When BaNi3Ge2 [P63/mmc] is calculated with r²SCAN, the lattice constant a is 4.035 Å and the lattice constant c is 15.08 Å.